Computed values

- free-standing ZrO2 slab (parent phase: monoclinic P21/c, orientation: (001), cation layers: 6), H2O coverage of 2 per 27 Å² on each side: r²SCAN+rVV10 (remark: not checked against measurements; sensitive to the arrangement of H) magnitude of the difference between its faces' vacuum levels 0.01 eV, change in ionisation energy from the bare film (from the bulk band edge, mean of both faces) -1.23 eV
- free-standing (001) slab of tetragonal (P42/nmc) HfO2 with 6 cation layers, planes indexed using lattice constants 3.6, 3.6, 5.2 Å, after adsorption of 2 HCl on each face of the 25 Å² cell: r²SCAN+rVV10 (remark: not checked against measurements; sensitive to the arrangement of H) magnitude of the difference between its faces' vacuum levels 0.01 eV, change in ionisation energy from the bare film (from the bulk band edge, mean of both faces) 0.88 eV